interstitial O at the asymmetric 52.2° grain boundary (3 -4 0)/(2 -11 10) (Σ75) in bcc Mo, site ranked 135 of 142 from the most stable by a learned potential, 0.67 solute atoms per nm² | r²SCAN | nearest-neighbor O-Mo distance (shortest): 1.92 Å | Q_Bader of solute O: -1.25 e | Voronoi volume of the O solute: 10.1 Å3